Calculated properties

## an O vacancy with added NH near the interface of amorphous SiO2 on amorphous InGaZnO4, 2.2 Å into the amorphous InGaZnO4 from interface 1
r2SCAN meta-GGA results
remark: one site in one model; the glass itself may hold the carrier; the passivant doesn't stay bonded at the defect; includes a wider rearrangement of the stack; an unsure charge correction; the same calculation in HSE06 missed its lab check
thermodynamic charge-state transition energy (+5/0) measured from the valence band top of amorphous InGaZnO₄: 0.70 eV